DFT results

Compound, System, Theory, on-site force constant of Si along the softest direction [eV/Å²], on-site force constant of Si along the intermediate principal axis [eV/Å²], on-site spring constant k_max of silicon in the direction of greatest stiffness [eV/Å²]
cubic BN, "silicon interstitial defect (Si_i), neutral", r2SCAN, 31.1, 43.1, 44.5